Computed values

formula	theory	shortest distance across [Å]	interface dipole [eV]
orthorhombic Cr3C2(100)/hexagonal Al5C3N(0001) interface	r²SCAN+rVV10	1.97	1.29
perovskite Ti3AlC(111)/enargite Cu3AsS4(110) interface	r²SCAN+rVV10	2.36	-0.377